Calculated properties

We ran DFT (r2SCAN) on a sheet of SiP and found that its conduction band minimum below the vacuum level is 4.2 eV. When Ga8As5SeSb2 (space group C2) (distant dopant pair) is calculated with MS1, the calculated energy gap between occupied and unoccupied states is 0.000 eV. We ran DFT (r2SCAN) on Sr2Pt2Sn(010) (space group C2/c) (slab thickness = 8.9 Å) and found that its surface energy is 1.0 J/m². We ran SG4 on a neutral Pb vacancy (next to 4 S and 2 Se) in Pb3Sn2SSe4 (space group I4/mmm) (30-atom cell, from the pure elements) (remark: doubtful) and found that its defect formation energy is 1.5 eV.